Calculated properties

Ti2Ta2AlC3 (space group P3m1) was studied in HSE06, where its bulk modulus equals 222 GPa.

Within PBEsol, Sc5Al3 (space group P4/mmm) is found to have a bulk modulus of 74 GPa.